Simulation summary

crystal & symmetry & case & method & remark & largest atomic spin magnetic moment [μB] \\
\hline
tetragonal ScZrRuCo & P4mm & (110) surface plane, film thickness 9.0 Å & mBEEF & doubtful & 1.309 \\